Computed values

DFT-PBEsol predicts that WN2 (tungsten dinitride) [P-6m2, hexagonal] (+1% uniaxial strain along [1-100]) has a static permittivity of 14.
DFT-PBE predicts that HgMg3O4 [Cmmm, orthorhombic] (-2.25% biaxial strain in the (100) plane) (remark: doubtful) has a static permittivity of 22.
DFT-PBEsol predicts that γ-copper(I) iodide (remark: doubtful) has a static permittivity of 8. When it is measured, the static permittivity is 6.5.
DFT-PBEsol gives beta-germanium nitride (-2.4% biaxial strain in the (0001) plane) a static permittivity of 10. Measurements on Ge3N4 (phase not stated) find a static permittivity of 6.5 (film).